When O migration by the vacancy mechanism in wurtzite GaN [P63mc] (path: the lowest for long-range travel within one plane, on N's site, paired with a vacancy of N, charge +2) is calculated with DFT (r2SCAN) (remark: the pair may not be bound; a rival form or path lies close; it may have changed its form; not checked against measurements), the hopping barrier for (001) biaxial strain of +2% is 3.737 eV.